First-principles data

* GdAl2Ge2 (P-3m1): r²SCAN cell volume per atom 21.0 A^3/atom
* Cu2Pt9Ca2B4 (P6/mmm, #191): PBE cell volume per atom 16.3 A^3/atom
* Ni12Na7Te6O36 (P2, #3): r2SCAN+U cell volume per atom 12.8 A^3/atom
* Cu4KSe3 (P4/mmm, #123): r²SCAN cell volume per atom 19.4 A^3/atom
* Fe2O4H (P-1, #2): r2SCAN+rVV10 cell volume per atom 9.3 A^3/atom
* TiMn2O6 (P4_2/mnm, #136): r²SCAN cell volume per atom 9.6 A^3/atom
* Fe3Br5F2 (P2/m, #10): r2SCAN+U+rVV10 cell volume per atom 23.9 A^3/atom
* PtCoS2Br2 (R-3m, #166): r2SCAN+rVV10 cell volume per atom 21.7 A^3/atom
* TiRaO3 (R3m, #160): r²SCAN cell volume per atom 13.9 A^3/atom
* BaBe2P2 (I4/mmm): r2SCAN+rVV10 cell volume per atom 17.9 A^3/atom
* Fe2PbSrO5 (P4/nmm, #129): r²SCAN cell volume per atom 13.2 A^3/atom
* HoLiO2 (I4_1/amd, #141): optB86b-vdW cell volume per atom 12.5 A^3/atom